{"compound": "intermetallic CaNiSn", "space_group": "P21/c", "method": "r2SCAN", "volume per atom [Å3/atom]": 22.4}